First-principles data

We ran r2SCAN on the Th$_5$GeS$_4$(011) surface [Immm, No. 71] and found that its surface energy σ is 1.1 J/m².
When the Zn$_8$In$_7$BP$_8$S$_8$(01$\bar{1}$) surface [P1, No. 1] is calculated with r2SCAN, the surface energy σ is 0.8 J/m².
When the (10-10) surface of TlMo3Te3 [P63/m] is calculated with PBEsol, the surface energy σ is 0.1 J/m².
When the Rb$_8$Na$_{16}$Sb$_7$AsSe$_{32}$(100) surface [I$\bar{4}$2m, No. 121] is calculated with r2SCAN, the surface energy σ is 0.3 J/m².
When the (10-11) surface of SrCaP2 [P-62m] is calculated with r2SCAN, the surface energy σ is 0.9 J/m².
We ran r²SCAN+rVV10 on the ThMo$_2$Ge$_2$C(001) surface [P4/mbm, No. 127] and found that its surface energy σ is 1.8 J/m².
We ran r2SCAN on the Y$_2$CuS(010) surface [Cmcm, No. 63] and found that its surface energy σ is 0.7 J/m².
When the Cu$_2$GeTeS$_2$(010) surface [Cc, No. 9] is calculated with r2SCAN, the surface energy σ is 0.4 J/m².
We ran r2SCAN on the (101) surface of LuMg4Al3Cr4S16 [P2/m] and found that its surface energy σ is 1.1 J/m².
When the orthorhombic Cd$_2$SnO$_4$(110) surface is calculated with r2SCAN, the surface energy σ is 1.3 J/m².
We ran r2SCAN on the ScFeCo$_2$(01$\bar{1}$8) surface [R$\bar{3}$m, No. 166] and found that its surface energy σ is 2.2 J/m².
We ran r²SCAN+rVV10 on the (100) surface of AgCdGaTe3 [Cm] (remark: may be polar) and found that its surface energy σ is 0.4 J/m².
We ran r2SCAN on the Sr$_8$Zr$_7$RuO$_{24}$(02$\bar{3}$) surface [P$\bar{1}$, No. 2] and found that its surface energy σ is 1.4 J/m².
We ran r2SCAN on the InRuO$_4$(310) surface [I4$_1$md, No. 109] (remark: may be polar) and found that its surface energy σ is 1.1 J/m².
When the TlCu$_4$S$_3$(103) surface [P4/mmm, No. 123] is calculated with PBEsol (remark: perhaps lowered by a distortion), the surface energy σ is 0.2 J/m².
We ran r2SCAN on the NaZnGe(011) surface [P2$_1$/c, No. 14] and found that its surface energy σ is 0.6 J/m².